DFT results

β-Al2TiO5 by r2SCAN → theoretical direct band gap 3.72 eV
orthorhombic BeSiN2 (#33) by HSE06+D3 → theoretical direct band gap 6.65 eV, mass density 3.34 g/cc, ΔE vs. competing phases -154 meV/atom [observed: density 3.24 g/cm³ (298 K, X-ray)]